According to PBEsol, the neutral point defect Hg_{i} in ordered HgS0.75Se0.25 (#156) (48-atom supercell, referenced to the pure elements) has a defect formation energy of 1.33 eV.

According to r²SCAN+rVV10, the neutral point defect Vac_{Y} (6-fold site) in Y3Si2 (#127) (Y-rich limit, 30-atom supercell) has a defect formation energy of 2.99 eV.

At the r2SCAN level, the neutral point defect H_{i} in Rb3KZn2Ge2 (#6) (32-atom supercell, referenced to the pure elements) shows a defect formation energy of 0.47 eV.

According to LDA, the neutral point defect Vac_{O} (next to 1 Ga) in ScInGa2O6 (#8) (30-atom supercell, referenced to the pure elements) (remark: doubtful: it includes the strain energy of another functional's geometry) has a defect formation energy of 4.84 eV.